Calculated properties

At the r2SCAN+rVV10 level, the reaction O-H* + O-InCl2* → (O)2InCl* + HCl (later ligand exchange; following O-H* + InCl3 → O-InCl2* + HCl; the grafted In is bonded to one O and one OH of the surface) on OH-functionalized amorphous SiO2 (4.1 groups/nm²) (simulation cell of area 1.45 nm²) (remark: one patch of a glass that a learned potential made; the saddle may be that of another motion; so low a frequency is only rough) shows a lower limit on ν_i of the TS imaginary mode of 148 cm^-1.